trigonal LiPdCd (space group P3m1) was studied in r2SCAN, where its 400–700 nm absorption cross section per volume of a sphere in water in the small-particle limit equals 23 μm²/μm³ and its 700–1350 nm absorption cross section per volume of a sphere in water in the small-particle limit equals 6.4 μm²/μm³.
hexagonal Zr₂BBi (space group P6₃/mmc) was studied in r2SCAN, where its real part of the dielectric function at 633 nm equals -3.4 and its dielectric loss factor ε″ at 633 nm wavelength equals 21.